Calculated properties

crystal, symmetry, system, theory, surface energy per unit area [J m-2]
La2LuScO6, #187, "(11-20) facet, 7.5 Å thick film", SevenNet-0 (machine-learned potential), 0.87
Sr3Al2Ge4, #12, "(110) facet, 15.8 Å thick film", r²SCAN+D3(BJ), 0.94